Q: What does LAK ΔSCF on r²SCAN geometries give for a hydroxyl's O at interstitial H (charge +1) in amorphous indium gallium oxide with an atomic In:Ga ratio of 2:1 (remark: a learned potential made the glass; without the cell's charged background, about 0.2 eV higher per unit of positive charge; some sites include a lasting rearrangement of the glass)?
A: The O 1s XPS binding energy shift from the oxygen average of the defect-free film, mean of the 3 sites coordinated to 1 In and 1 Ga is 1.54 eV and the O 1s XPS binding energy shift from the oxygen average of the defect-free film, mean of the 7 sites coordinated to 1 In and 2 Ga is 1.80 eV.

Task: estimate the HSE06 ΔSCF on r²SCAN geometries result for an O atom (neighbours Zn at 1.92 Å (which has 4 O), Zn at 2.00 Å (4 O), In at 2.05 Å (6 O)) in amorphous phase of In-Ga-Zn-O with 2:1:2 cation stoichiometry (non-defective cell, melt-quench realization 7) (remark: not checked against measurements; a learned potential made the glass).
Answer: O 1s core-level shift (CLS) from the mean O binding energy in the pristine film -0.68 eV

Task: estimate the LAK ΔSCF on r²SCAN geometries result for an O atom (neighbours In at 2.13 Å (which has 5 O), In at 2.21 Å (5 O), In at 2.22 Å (6 O), In at 2.23 Å (6 O)) in amorphous indium zinc oxide with an atomic In:Zn ratio of 5:1 (non-defective cell, melt-quench realization 7) (remark: not checked against measurements; a learned potential made the glass).
Answer: O 1s core-level shift (CLS) from the mean O binding energy in the pristine film -0.06 eV

Q: What does HSE06 ΔSCF on r²SCAN geometries give for an O atom (of a hydroxyl; neighbours Zn at 2.02 Å (which has 4 O), Zn at 2.06 Å (4 O), Zn at 2.07 Å (2 O); H at 1.017 Å; 1.02 Å from the defect) at interstitial H (charge -1; as a hydroxyl; nearest metals Zn at 2.5 Å, Zn at 2.5 Å, Zn at 2.6 Å, Zn at 2.6 Å and Zn at 2.9 Å) in amorphous Ga-Zn oxide (Ga:Zn = 1:5) (remark: a learned potential made the glass; it may ionize in a larger cell; metals trap two of the electrons, and in HSE06 such forms are almost never as stable as charge +1; includes a lasting rearrangement of the glass; without the cell's charged background, about 0.2 eV higher per unit of positive charge)?
A: The O 1s core-level shift (CLS) from the mean O binding energy in the pristine film is 0.66 eV.

Q: What does HSE06 ΔSCF on r²SCAN geometries give for an O atom (neighbours Ga at 1.84 Å (which has 4 O), Ga at 1.89 Å (4 O), Ga at 1.95 Å (5 O); 2.39 Å from the defect) at an O vacancy holding one H (charge +1; as H on metal; the missing O was bonded to 4 Ga; nearest metals Ga at 1.9 Å, Ga at 2.2 Å, Ga at 2.3 Å, Ga at 2.5 Å and Ga at 3.3 Å) in amorphous indium gallium oxide with an atomic In:Ga ratio of 1:5 (remark: not checked against measurements; a learned potential made the glass; without the cell's charged background, about 0.2 eV higher per unit of positive charge)?
A: The O 1s core-level shift (CLS) from the mean O binding energy in the pristine film is 0.56 eV.

Task: estimate the HSE06 ΔSCF on r²SCAN+rVV10 geometries result for an O atom (bonded to N, and to Hf of the surface) of intact adsorbed N2O on F-terminated amorphous HfO₂ (6.7 F nm⁻²) (surface concentration Γ = 0.84 nm⁻²) (remark: not checked against measurements; one small patch, and a learned potential made the glass; the surface is metastable, as it has a lower form).
Answer: EB(O 1s) − EB(O 1s, O bonded to N in N₂O gas) 0.00 eV

Task: estimate the RPBE ΔSCF on r²SCAN+rVV10 geometries result for an O atom (bonded to 2 H, and to Co of the surface) of intact adsorbed H2O on bare Co(0001) (coverage 1.19 per nm²) (remark: not checked against measurements).
Answer: XPS chemical shift of O 1s vs. O bonded to 2 H in H₂O(g) (adsorbate-free surface work function added) -1.90 eV

Task: estimate the HSE06 ΔSCF on r²SCAN geometries result for a hydroxyl's O at interstitial H (charge +1) in amorphous InGaZnO₄ with a low mass density of 5.53 g cm⁻³ (remark: a learned potential made the glass; without the cell's charged background, about 0.2 eV higher per unit of positive charge; some sites aren't minima in HSE06; some sites include a lasting rearrangement of the glass).
Answer: O 1s core-level shift (CLS) averaged over 37 sites and referenced to the mean O binding energy in the defect-free film 1.57 eV, O 1s chemical shift with respect to the average O 1s binding energy in the defect-free film, lowest of 37 sites 0.58 eV, ΔBE(O 1s) relative to the O mean in the defect-free film (max of 37 sites) 2.64 eV, O 1s XPS binding energy shift from the oxygen average of the defect-free film, mean of the 7 sites coordinated to 1 Ga and 2 Zn 1.93 eV and O 1s XPS binding-energy shift from the element's average in the defect-free film (mean over the 6 sites 2-fold coordinated by In) 1.30 eV

Q: What does LAK ΔSCF on r²SCAN geometries give for an O atom (neighbours Ga at 1.84 Å (which has 4 O), Ga at 1.91 Å (5 O), Ga at 1.98 Å (5 O)) in amorphous gallium zinc oxide with an atomic Ga:Zn ratio of 5:1 (non-defective cell, melt-quench realization 5) (remark: not checked against measurements; a learned potential made the glass)?
A: The O 1s core-level shift (CLS) from the mean O binding energy in the pristine film is -0.15 eV.

Q: What does LAK ΔSCF on r²SCAN geometries give for an O atom (neighbours Ga at 1.93 Å (which has 4 O), Zn at 2.00 Å (4 O), Zn at 2.04 Å (4 O), Ga at 2.14 Å (4 O); 2.56 Å from the defect) at an O vacancy holding one H (charge +1; as H on metal; the missing O was bonded to 3 Ga; nearest metals Ga at 1.9 Å, Ga at 2.4 Å, Ga at 2.8 Å, Zn at 2.9 Å and Zn at 3.4 Å) in amorphous gallium zinc oxide with an atomic Ga:Zn ratio of 1:1 (remark: not checked against measurements; a learned potential made the glass; without the cell's charged background, about 0.2 eV higher per unit of positive charge)?
A: The O 1s core-level shift (CLS) from the mean O binding energy in the pristine film is 0.36 eV.

Q: What does r²SCAN ΔSCF give for a pair made of Ca on the Al site and C on the Al site in α-Al₂O₃ (space group #167) (charge -2, atom: O with 1 C at 1.32 Å, 2 Al at 1.94 to 2.11 Å and 1 Ca at 2.14 Å, 1.3 Å from the defect) (remark: such values missed their lab check)?
A: The O 1s core-level shift relative to the perfect crystal is 0.71 eV, the initial-state contribution to the O 1s core-level shift relative to the perfect crystal is 0.85 eV and the final-state contribution to the O 1s core-level shift relative to the perfect crystal is -0.14 eV.

Task: estimate the HSE06 ΔSCF on r²SCAN geometries result for a pair made of Sb on the Ge site and F on the O site in rutile GeO₂ (charge 0, atom: O with 2 Ge at 1.82 to 1.86 Å and 1 Sb at 2.05 Å, 2.1 Å from the defect) (remark: such values missed their lab check).
Answer: O 1s core-level shift relative to the perfect crystal -0.74 eV

Q: What does PBEsol ΔSCF on HSE06 geometries give for an O atom (bonded to 2 Si at 1.64 to 1.65 Å with an angle of 144°; 3.6 Å from the defect's centre; 2.4 Å into the amorphous SiO2 from the Si/SiO2 interface at the channel's lower face) at an O vacancy (charge 0; 0.2 Å into the Si from the Si/SiO2 interface at the channel's lower face) in a stack of Si(001)/SiO₂/HfO₂ stack (remark: atoms' shifts narrowly missed their lab check; one small model of the interface)?
A: The O 1s chemical shift relative to the same atom in the absence of the defect is 0.03 eV, the O 1s binding-energy shift excluding final-state screening, vs. the same atom with no defect is 0.06 eV and the core-hole screening contribution to the O 1s shift with respect to the same atom in the absence of the defect is -0.03 eV.

Task: estimate the HSE06 ΔSCF on r²SCAN geometries result for a pair made of La on the Hf site and Al on the Hf site in ordered Hf₀.₅Zr₀.₅O₂ (space group #7) (polar orthorhombic phase, Hf and Zr in alternate (001) planes, charge -2, atom: O with 2 Zr at 2.02 to 2.19 Å and 1 Hf at 2.05 Å, 2.9 Å from the defect) (remark: such values missed their lab check).
Answer: O 1s binding energy shift with respect to the corresponding site in the pristine bulk -1.12 eV and O 1s core-level binding energy shift relative to the average over O sites in the perfect crystal -0.87 eV

Task: estimate the HSE06 ΔSCF result for an O atom (bonded to 2 Si at 1.61 to 1.68 Å with an angle of 119°; 3.1 Å from the defect's centre; 0.4 Å into the amorphous SiO2 from the interface) at a Ge dangling bond (backed by two Si and one Ge) (charge -1; 0.9 Å into the Si0.25Ge0.75 from the interface) in a stack of SiO2 on relaxed Si0.25Ge0.75(001) (remark: atoms' shifts narrowly missed their lab check; one small model of the interface; the alloy is an ordered stand-in).
Answer: O 1s chemical shift relative to the same atom in the absence of the defect -0.57 eV